First-principles data

Ge4S2SeTe (R3m), R3m order with 30% unlike pairs; r2SCAN; energy relative to the R3m order with 20% unlike pairs -0.374 meV/atom
GaAl₂B₂Sb₅ (No. 160), 30% unlike-species pairs, R3m ordering; PET-OMAD-S (machine-learned potential); energy relative to the R3m order with 20% unlike pairs 2.025 meV/atom
Pb₄SSe₂Te (No. 160), 30% unlike-species pairs, R3m ordering; r2SCAN; energy relative to the R3m order with 20% unlike pairs 0.092 meV/atom
ordered WS₁.₅Se₀.₅ (No. 160), 5% unlike-species pairs, R3m ordering; r²SCAN+D3(BJ)-ATM; energy relative to the R3m order with 20% unlike pairs 0.055 meV/atom
MgBe₂Zn₂S₅ (No. 160), 10% unlike-species pairs, R3m ordering; HSE06; energy relative to the R3m order with 20% unlike pairs -3.147 meV/atom